First-principles data

[r²SCAN] SrCaAu2As2 [P-3m1, trigonal]: CIELAB lightness = 73, CIELAB a* = -2, b* coordinate in CIELAB colour space = 0.00, C* (CIELAB color) = 2
[r²SCAN] SrIrCuSi2 [I-4m2, tetragonal]: CIELAB lightness = 69, CIELAB a* = 17, b* coordinate in CIELAB colour space = 9, C* (CIELAB color) = 19